Sc₄Ir₂Au [R3̄m], Nb replacing Sc (Nb_Sc) (11-fold site), substituted fraction x = 1/16 by r²SCAN-L => density of states within about 0.4 eV of the Fermi energy 0.585 states/eV per atom